Simulation summary

Formula & Case & Method & Remark & Result \\
\hline
clean Si(111)-(2×2) adatom–rest-atom surface & etch step CH3F(g) → CH3 (on 1 Si) + F (on 1 Si) (CH3F breaking its C-F bond), A = 1.54 nm² per surface cell & transition-state theory on rev-vdW-DF2//r²SCAN+rVV10 & not checked against measurements & log10 of the rate of crossing the barrier in s⁻¹ (from the gas at 1 Torr, per free site, 25 °C) -4.6; log10 of the rate of crossing the barrier in s⁻¹ (from the gas at 1 Torr, per free site, 250 °C) -1.8; log10 of the rate of crossing the barrier in s⁻¹ (from the gas at 1 Torr, per free site, 600 °C) -0.1; log10 of the rate constant of crossing the barrier in s⁻¹ (from the adsorbed state, 25 °C) 1.2; log10 of the rate constant of crossing the barrier in s⁻¹ (from the adsorbed state, 250 °C) 5.3; log10 of the rate constant of crossing the barrier in s⁻¹ (from the adsorbed state, 600 °C) 7.5 \\
α-cristobalite SiO$_2$(101) slab with 4.9 single Si–OH groups per square nanometer of surface & reaction O-Si(OEt)3* + H2O2 → O-Si(OEt)2(OOH)* + EtOH (co-reactant's ligand exchange; following O-H* + Si(OEt)4 → O-Si(OEt)3* + EtOH; the grafted Si is bonded to one O of the surface), lateral cell size 1.63 nm² & transition-state theory on r²SCAN+rVV10 & this method missed its lab check on barriers; a lower path may exist & log10 of the rate of crossing the barrier in s⁻¹ (from the gas at 1 Torr, per free site, 100 °C) -5.2; log10 of the rate of crossing the barrier in s⁻¹ (from the gas at 1 Torr, per free site, 200 °C) -3.9; log10 of the rate of crossing the barrier in s⁻¹ (from the gas at 1 Torr, per free site, 300 °C) -3.0; log10 of the rate of crossing the barrier in s⁻¹ (from the gas at 1 Torr, per free site, 400 °C) -2.4; log10 of the rate constant of crossing the barrier in s⁻¹ (from the adsorbed state, 100 °C) -3.0; log10 of the rate constant of crossing the barrier in s⁻¹ (from the adsorbed state, 200 °C) 0.2 \\
Ge(100)-(2×1), with one H on each dimer atom & reaction Ge-H* + SiCl4 → Ge-Cl* + SiHCl3 (ligand's swap with surface hydrogen), 1.28 nm² cell & transition-state theory on ωB97M-V//r²SCAN+rVV10 & not checked against measurements & log10 of the rate of crossing the barrier in s⁻¹ (from the gas at 1 Torr, per free site, 100 °C) -16.2; log10 of the rate of crossing the barrier in s⁻¹ (from the gas at 1 Torr, per free site, 200 °C) -12.4; log10 of the rate of crossing the barrier in s⁻¹ (from the gas at 1 Torr, per free site, 300 °C) -10.0; log10 of the rate of crossing the barrier in s⁻¹ (from the gas at 1 Torr, per free site, 400 °C) -8.2; log10 of the rate constant of crossing the barrier in s⁻¹ (from the adsorbed state, 100 °C) -10.5; log10 of the rate constant of crossing the barrier in s⁻¹ (from the adsorbed state, 200 °C) -5.7 \\